DFT results

- Mg16O15 in Pmmm, (001) surface: r2SCAN Ead of O using r²SCAN -2.58 eV
- LuSc3Al8 in No. 160: r2SCAN G 78 GPa, Young's modulus (Y) 183 GPa
- Ba2Si2Te in Fd-3m, (210) surface: r2SCAN (remark: perhaps lowered by a distortion) surface energy γ 0.30 J/m2
- MgSc2Se4 in No. 74: r2SCAN bulk elastic modulus 56 GPa
- Zr2Te7 in No. 162: r2SCAN+rVV10 E_form -0.64 eV atom⁻¹
- CdZrO3 in No. 62: HSE06 calculated smallest direct gap 4.16 eV
- Ba3Nb2VO9 in No. 186: HSE06 calculated smallest direct gap 1.39 eV, calculated Eg (with SOC) 1.23 eV
- TaO(AsO4) in No. 14: r2SCAN total magnetic moment per atom 0.00 μB/atom
- BaRh2Sb2 in No. 15: r2SCAN+rVV10 G 30 GPa, Young's modulus (Y) 77 GPa
- Hf2Ni3Si4 in Cmce: r2SCAN E_form -0.76 eV atom⁻¹
- Pr2Si2C9 in No. 191, (0001) facet: r2SCAN+rVV10 surface energy γ 0.25 J/m2
- Pt4Si in Cmmm, (131) surface: r2SCAN surface energy γ 1.63 J/m2
- LaNi2Al3 in No. 191: r2SCAN rms group velocity of electrons at the Fermi energy 5.01 10⁵ m/s, plasma frequency ωp along a 4.79 eV, unscreened plasma frequency along b 4.79 eV, plasma energy along the c direction 4.97 eV
- chalcopyrite CuAlTe2: DD-RSH-CAM with spin-orbit coupling calculated DD-RSH-CAM minimum direct gap minus fundamental gap 0.04 eV
- MgPt5Ag3 in No. 157: r2SCAN total magnetic moment per atom 0.00 μB/atom
- MgCu3 in No. 115: r2SCAN total magnetic moment per atom 0.00 μB/atom